First-principles data

We ran DFT (PBEsol) on the band of the Si-H stretch of SiH bonded to three Si (3 modes per cell) at the reacting site after the step AsH3(g) → AsH2* + H* (at two bonded surface atoms (bare Si and bare Si)) on otherwise H-covered Si(110) (1.3 nm² cell) (remark: the product may have lower forms) and found that its mean length of the stretching bonds is 1.508 Å.
When the band of the antisymmetric N-H stretch of NH2 bonded to Si (one mode per cell) at the reacting site before the step N-MoF5* + NH3 → N-MoF4(NH2)* + HF (earlier: MoF6 binds at N-H and loses F as HF; one surface proton had also moved) on (0001)-oriented β-Si3N4 with 6.0 NH2 and 6.0 NH surface species per nm² (1.5 nm² cell) is calculated with rev-vdW-DF2, the mean length of the stretching bonds is 1.021 Å.
We ran rev-vdW-DF2 on the band of the antisymmetric C-H stretch of CH3 bonded to O (2 modes per cell) at the reacting site before the step OMe* + H* → MeOH (earlier: MeOH dissociates at a bond to H) on bare ruthenium (0001) substrate (1.0 nm² cell) and found that its mean length of the stretching bonds is 1.102 Å.
We ran rev-vdW-DF2 on the band of the symmetric C-H stretch of CH2 bonded to C and Si (one mode per cell) at the reacting site after the step O-H* + Si(nPr)(OMe)3 → O-Si(nPr)(OMe)2* + MeOH on α-cristobalite SiO2(101) with 4.9 single silanols per nm² (1.6 nm² cell) (remark: the product may have lower forms) and found that its mean length of the stretching bonds is 1.107 Å.
When the band of the C-H stretch of CH bonded to three Si (12 modes per cell) on H/4H-SiC(000-1) (1 ML, C on-top sites) (1.0 nm² cell) is calculated with r2SCAN+rVV10, the mean length of the stretching bonds is 1.103 Å and the Cartesian force constant between the bond's two atoms (along the bond) is 28.7 eV/Å².
We ran rev-vdW-DF2 on the band of the Hf-N stretch of N bonded to two C and Hf (mixed with the rock of CH3 bonded to C; the higher in wavenumber of 2 such; one mode per cell) at the reacting site after the step Ge-H* + Hf(NEtMe)4 → Ge-Hf(NEtMe)3* + HNEtMe on H-terminated Ge(100)-(2×1) (one H per dimer atom) (1.3 nm² cell) (remark: the product may have lower forms) and found that its mean length of the stretching bonds is 2.019 Å.
We ran DFT (PBEsol) on the band of the antisymmetric Hf-Cl stretch of Cl bonded to Hf (2 modes per cell) at the reacting site after the step Si-H* + HfCl4 → Si-HfCl3* + HCl on dimerized 2×1 (100) surface of Si0.5Ge0.5 with one hydrogen atom chemisorbed on each dimer atom (1.2 nm² cell) (remark: one random arrangement of the alloy; the product may have lower forms) and found that its mean length of the stretching bonds is 2.298 Å.
When the band of the antisymmetric Pt-O stretch of O bonded to three Pt (8 modes per cell) on Pt(111), with a quarter layer of O in fcc hollows (2×2) (1.1 nm² cell) is calculated with rev-vdW-DF2, the mean length of the stretching bonds is 2.036 Å.
We ran rev-vdW-DF2 on the band of the O-H stretch of hydrogen-bonded OH bonded to two Al (one mode per cell) at the reacting site before the step O-H* + SiMe3(NMe2) → O-SiMe3* + HNMe2 on hydroxylated α-Al2O3(0001) (15.3 bridging OH/nm²) (1.4 nm² cell) and found that its mean length of the stretching bonds is 0.986 Å.
When the band of the antisymmetric C-H stretch of CH3 bonded to N (the higher in wavenumber of 2 such; 3 modes per cell) at the reacting site after the step N-H* + Hf(NMe2)4 → N-Hf(NMe2)3* + HNMe2 on NH2/H-terminated AlN(10-10) (one NH2 on each surface Al, one H on each surface N) (0.9 nm² cell) is calculated with r2SCAN+rVV10 (remark: the product may have lower forms), the mean length of the stretching bonds is 1.097 Å.
We ran rev-vdW-DF2 on the band of the C-H stretch of CH bonded to two C (5 modes per cell) at the reacting site after the step OH* + aniline → NHPh* + H2O on (-111) facet of monoclinic HfO2 hydroxylated to 2.3 terminal and 2.3 bridging OH sites per nm² (1.3 nm² cell) (remark: the product may have lower forms) and found that its mean length of the stretching bonds is 1.094 Å.